* orthorhombic Ga₂STe₂ (No. 44), +1.5% (100) biaxial strain: LDA effective mass of electrons 0.15 m₀
* Ba2MgN6Ge6O6 (R-3): r²SCAN effective mass of electrons 0.39 m₀
* rhombohedral NaLaIn₂I₆ (No. 146), uniaxial strain ∥ [0001]: -4.5%, transverse dimensions constant: SCAN (remark: doubtful) effective mass of electrons 5.82 m₀
* triclinic C₁₈H₁₀Cl₂O₂S₂ (No. 2), under an applied pressure of 2 GPa: r²SCAN+D3(BJ) (remark: doubtful) effective mass of electrons 4.68 m₀
* trigonal SrTiV₂O₈ (No. 164): PBEsol effective mass of electrons 1.03 m₀
* rhombohedral ZnMn₂TiO₆ (No. 146), +1.5% (0001) biaxial strain: PBEsol (remark: doubtful: two programs disagree under PBEsol) effective mass of electrons 2.21 m₀
* hexagonal MgWN₂ (No. 194): OFR2 (remark: doubtful) effective mass of electrons 0.49 m₀
* orthorhombic Bi₂TeO₆ (No. 41): r²SCAN effective mass of electrons 0.49 m₀